We ran PET-OMat-S (machine-learned potential) on SrCaMgSe3 (space group C2/c, monoclinic) and found that its lowest zone-centre optic mode frequency (negative when imaginary) is -69.21 cm^-1.